Crystal  System  Functional  Remark  Isotropic ²⁷Al hyperfine coupling a [MHz]  Axial ²⁷Al hyperfine coupling b (A∥ = a + 2b) [MHz]
corundum (Al₂O₃)  Hᵢ–N_O pair, charge +1, spin 1/2, about C1 symmetry, nucleus: Al with 5 O at 1.83 to 1.94 Å, 1 N at 1.93 Å and 1 H at 2.06 Å, 1.93 Å from the atom with the most spin  r2SCAN on HSE06 geometries  the isotropic part lacks core polarization  -18.8  1.49
AlN  Nᵢ–Hᵢ pair, charge -1, spin 1/2, about Cs symmetry, nucleus: Al with 5 N at 1.92 to 1.99 Å, 1.94 Å from the atom with the most spin, mean of 2 alike  DD-PBE0 on HSE06 geometries  this charge is never the stable one; the isotropic part lacks core polarization  -26.3  2.38